Computed values

| formula | case | theory | remark | result |
|---|---|---|---|---|
| aluminum acetylacetonate species Al(acac)(CH3)2 on Pt(111) | acac: acetylacetonate | optB88-vdW//rev-vdW-DF2 | the same calculation in rev-vdW-DF2 missed its lab check on binding energies; a bond is so stretched that an adsorbate may be little more than its pieces; some starts fell apart, so it may be short-lived | free energy of adsorption with harmonic vibrational contributions at 200 °C and 10 Pa -0.16 eV; free energy of adsorption with harmonic vibrational contributions at 300 °C and 10 Pa 0.17 eV; free energy of adsorption with harmonic vibrational contributions at 400 °C and 10 Pa 0.49 eV |
| Al(CH3CH(CH2)CH3)2(dmap) adsorbed on Al-terminated Ni2Al3(10-11) | dmap: 1-dimethylamino-2-propoxide | optB88-vdW//rev-vdW-DF2 | the same calculation in rev-vdW-DF2 missed its lab check on binding energies | free energy of adsorption with harmonic vibrational contributions at 200 °C and 10 Pa -0.62 eV; free energy of adsorption with harmonic vibrational contributions at 300 °C and 10 Pa -0.31 eV; free energy of adsorption with harmonic vibrational contributions at 400 °C and 10 Pa 0.01 eV |
| CH3C(CH2)CH3 adsorbed on Al/Cu-terminated η2-CuAl(001) (axes b < c < a) | - | rev-vdW-DF2 | this method missed its lab check on binding energies | free energy of adsorption with harmonic vibrational contributions at 200 °C and 10 Pa 0.18 eV; free energy of adsorption with harmonic vibrational contributions at 300 °C and 10 Pa 0.45 eV; free energy of adsorption with harmonic vibrational contributions at 400 °C and 10 Pa 0.73 eV |
| Cl adatom on Rh(100) | - | r2SCAN+rVV10//rev-vdW-DF2 | the same calculation in rev-vdW-DF2 missed its lab check on binding energies | free energy of adsorption with harmonic vibrational contributions at 200 °C and 10 Pa -3.08 eV; free energy of adsorption with harmonic vibrational contributions at 300 °C and 10 Pa -2.87 eV; free energy of adsorption with harmonic vibrational contributions at 400 °C and 10 Pa -2.67 eV |
| (100)-oriented HfN with Hf(N(CH3)2)3Cp adsorbed on its Hf/N-terminated surface | - | optB88-vdW//rev-vdW-DF2 | the same calculation in rev-vdW-DF2 missed its lab check on binding energies; some starts fell apart, so it may be short-lived | free energy of adsorption with harmonic vibrational contributions at 200 °C and 10 Pa -0.78 eV; free energy of adsorption with harmonic vibrational contributions at 300 °C and 10 Pa -0.40 eV; free energy of adsorption with harmonic vibrational contributions at 400 °C and 10 Pa -0.03 eV |
| CH2NH adsorbed on Al-terminated D023-ZrAl3(110) | - | optB88-vdW//rev-vdW-DF2 | the same calculation in rev-vdW-DF2 missed its lab check on binding energies | free energy of adsorption with harmonic vibrational contributions at 200 °C and 10 Pa -0.50 eV; free energy of adsorption with harmonic vibrational contributions at 300 °C and 10 Pa -0.22 eV; free energy of adsorption with harmonic vibrational contributions at 400 °C and 10 Pa 0.04 eV |
| C2H6 on the Al/Cu-terminated (101) facet of the θ phase of CuAl2 | - | rev-vdW-DF2 | this method missed its lab check on binding energies | free energy of adsorption with harmonic vibrational contributions at 200 °C and 10 Pa 0.73 eV; free energy of adsorption with harmonic vibrational contributions at 300 °C and 10 Pa 0.91 eV; free energy of adsorption with harmonic vibrational contributions at 400 °C and 10 Pa 1.09 eV |
| adsorbed AlH(CH3)Cl on Al-terminated NiAl(100) | - | rev-vdW-DF2 | this method missed its lab check on binding energies | free energy of adsorption with harmonic vibrational contributions at 200 °C and 10 Pa -1.19 eV; free energy of adsorption with harmonic vibrational contributions at 300 °C and 10 Pa -0.92 eV; free energy of adsorption with harmonic vibrational contributions at 400 °C and 10 Pa -0.66 eV |
| Al(CH3CH(CH2)CH3)2(Me-amd) adsorbed on Al/Rh-terminated RhAl(110) | Me-amd: N,N'-dimethylacetamidinate | rev-vdW-DF2 | this method missed its lab check on binding energies | free energy of adsorption with harmonic vibrational contributions at 300 °C and 10 Pa 0.03 eV; free energy of adsorption with harmonic vibrational contributions at 400 °C and 10 Pa 0.39 eV |
| adsorbed CH3F on Si-terminated Mo5Si3(110) | - | optB88-vdW//rev-vdW-DF2 | the same calculation in rev-vdW-DF2 missed its lab check on binding energies | free energy of adsorption with harmonic vibrational contributions at 200 °C and 10 Pa 0.70 eV; free energy of adsorption with harmonic vibrational contributions at 300 °C and 10 Pa 0.89 eV; free energy of adsorption with harmonic vibrational contributions at 400 °C and 10 Pa 1.08 eV |
| CH3CHCH2 adsorbed on Sc/Si-terminated ScSi(010) (axes c < a < b) | - | rev-vdW-DF2 | this method missed its lab check on binding energies | free energy of adsorption with harmonic vibrational contributions at 200 °C and 10 Pa 0.42 eV; free energy of adsorption with harmonic vibrational contributions at 300 °C and 10 Pa 0.68 eV; free energy of adsorption with harmonic vibrational contributions at 400 °C and 10 Pa 0.94 eV |